Simulation summary

NiVBaAs2 (space group I-4m2) by DFT-r2SCAN → cell volume per atom 21.2 Å³/atom
AlZnNi3Ca (space group P2/m), -1% strain applied along the [100] axis by PET-OMat-S (machine-learned potential) (remark: without LO-TO splitting) → ω_max(Γ) 366 cm⁻¹
Y2SiC2N6 (space group C2/m) by PET-OMat-S (machine-learned potential) (remark: doubtful: the cell and its end members may not have kept one structure) → excess enthalpy over a mechanical mixture of C2/m Y2C3N6 and C2/m Y2Si3N6 251.2 meV per atom
Be4Te3Se (space group Amm2), +2% biaxial strain in the (010) plane by AM05 → min. optical phonon freq. at Γ (imag. as negative) 30.74 cm⁻¹